{"formula": "monoclinic LiNb₃AsSe₃", "sg": "P2₁/m, No. 11", "xc": "a learned potential, which relaxed it where DFT didn't", "volume V from ML-potential-only geometry optimization [Å³ per atom]": 18.82, "MLIP formation energy of the MLIP-relaxed structure [eV per atom]": -0.957, "MLIP E_hull (MLIP-relaxed structure) [meV per atom]": 113}
{"formula": "Ca7Zn4Ga4", "sg": "Immm", "xc": "r²SCAN+rVV10", "majority-minus-minority spin polarisation of the current [%]": 0.0, "root mean square Fermi velocity [10⁵ m/s]": 4.91, "lowest plasma frequency ωp along any direction [eV]": 1.04, "ρλ [10⁻¹⁶ Ω m²]": 18.5, "ρλ figure of merit along the optimum axis [10⁻¹⁶ Ω m²]": 10.8, "ρ0λ along the worst transport axis [10⁻¹⁶ Ω m²]": 156.3}
{"formula": "Sb2(AsO4)(PO4)", "sg": "Pm", "xc": "DD-r²SCANH with spin-orbit coupling", "DD-r²SCANH direct–fundamental gap difference Eg,dir − Eg [eV]": 0.39}
{"formula": "LiSrBi", "sg": "Pnma", "xc": "hybrid DFT (HSE06)", "computed minimum direct band gap [eV]": 1.04}